Calculated properties

CuZnSe2 in Pmc21 | AM05 | density of states within about 0.2 eV of the Fermi level: 0.643 states/eV per atom
CsPbI3 in Pnma | HSE06@PBE | computed smallest direct gap: 3.080 eV